Computed values

Formula; Space group; Functional; Result
Ge5Si; I-4m2; vdW-DF-cx; volume per atom 23.2 Å³/atom
ordered Sn0.125Si0.375Ge0.5; No. 24; DFT (PBEsol); enthalpy of formation 0.04 eV/atom